DFT results

* lanthanum manganese aluminum carbide La3Mn3Al2C2 in P-4m2, No. 115, at 8 GPa: PBEsol total magnetic moment per atom 0.67 μ_B/atom
* barium iron niobium oxide Ba2FeNbO6 in P4/mmm, No. 123, started as Amm2: LDA total magnetic moment per atom 0.40 μ_B/atom
* intermetallic MnFe4Pd2Ni3 in P4mm, No. 99: PBE total magnetic moment per atom 1.74 μ_B/atom
* intermetallic FePtNi2 in Pmmm, No. 47, +2.4% biaxial strain in the (001) plane: LDA total magnetic moment per atom 1.05 μ_B/atom
* Cu3Au-type Ni3Pt: PBEsol total magnetic moment per atom 0.59 μ_B/atom; vs measured: saturation moment per atom = 0.38 μB (Cu3Au type (L1_2), ordered, annealed, ordered; extrapolated to 0 K)
* intermetallic CrGa4 in C2/m, No. 12, +1% biaxial strain in the (001) plane: PBE total magnetic moment per atom 0.00 μ_B/atom
* B20 CoGe in P213: SCAN total magnetic moment per atom 0.51 μ_B/atom
* strontium magnesium nickel oxide SrMg3Ni2O6 in Cm, No. 8: r2SCAN total magnetic moment per atom 0.00 μ_B/atom
* intermetallic CoAl in Cm, No. 8: PBE total magnetic moment per atom 0.14 μ_B/atom
* NiFe in P4/nmm, +1% biaxial strain in the (110) plane: r2SCAN total magnetic moment per atom 1.70 μ_B/atom; vs measured: unstrained Fe0.5Ni0.5 (alloy, Fm-3m): saturation moment per atom = 1.56 μB (single crystal, 300 K, disordered, volume magnetization)
* α-MnS in Fm-3m: r2SCAN (remark: not the ground state) total magnetic moment per atom 2.49 μ_B/atom
* ScVNbO6 in P-1: PBE+U total magnetic moment per atom 0.11 μ_B/atom
* tungsten vanadium sulfide WVS4 in P-6m2, No. 187, +3% biaxial strain in the (10-10) plane: LDA total magnetic moment per atom 0.03 μ_B/atom
* RbNiCl3 in P63/mmc, -1% uniaxial strain along [0001]: r2SCAN total magnetic moment per atom 0.40 μ_B/atom
* intermetallic CoCu2Al2 in R3m, No. 160, +2% biaxial strain in the (0001) plane: MS2 total magnetic moment per atom 0.32 μ_B/atom
* vanadium niobium nitride VNb2N3 in Immm, No. 71: PBE total magnetic moment per atom 0.20 μ_B/atom